Simulation summary

1. spinel ZnGa2O4 (Fd-3m): PBEsol, quasi-harmonic to first order orientationally averaged linear TEC α at T = 300 K (GGA-PBEsol) 7.1 ppm/°C, DFT-PBEsol average linear TEC in the range 300–1000 K 8.6 ppm/°C, GGA-PBEsol mean Grüneisen coefficient at 300 K 1.26, PBEsol thermal pressure coefficient at 300 K 3.85 MPa/K
2. ZrTi₅N₄ (C2/m): PBEsol, quasi-harmonic to first order orientationally averaged linear TEC α at T = 300 K (GGA-PBEsol) 5.9 ppm/°C, DFT-PBEsol average linear TEC in the range 300–1000 K 7.3 ppm/°C, GGA-PBEsol mean Grüneisen coefficient at 300 K 1.33, PBEsol thermal pressure coefficient at 300 K 3.67 MPa/K
3. double perovskite Nd₂NiMnO₆: PBEsol, quasi-harmonic to first order orientationally averaged linear TEC α at T = 300 K (GGA-PBEsol) 6.8 ppm/°C, DFT-PBEsol average linear TEC in the range 300–1000 K 8.3 ppm/°C, GGA-PBEsol mean Grüneisen coefficient at 300 K 1.19, PBEsol thermal pressure coefficient at 300 K 3.54 MPa/K
4. alpha-GeTe: PBEsol, quasi-harmonic to first order orientationally averaged linear TEC α at T = 300 K (GGA-PBEsol) 12.5 ppm/°C, GGA-PBEsol mean Grüneisen coefficient at 300 K 1.02, PBEsol thermal pressure coefficient at 300 K 1.58 MPa/K, axial thermal expansivity α_a at T = 300 K using the PBEsol functional 19.1 ppm/°C, PBEsol linear thermal expansion coefficient along the b axis at 300 K 19.1 ppm/°C, α_c (300 K, PBEsol) -0.6 ppm/°C [lab value: linear thermal expansion coefficient 23 10⁻⁶/K (298 K)]
5. Mg₂Co₅B₄ (Fmmm): PBEsol, quasi-harmonic to first order orientationally averaged linear TEC α at T = 300 K (GGA-PBEsol) 7.5 ppm/°C, DFT-PBEsol average linear TEC in the range 300–1000 K 8.9 ppm/°C, GGA-PBEsol mean Grüneisen coefficient at 300 K 1.21, PBEsol thermal pressure coefficient at 300 K 3.93 MPa/K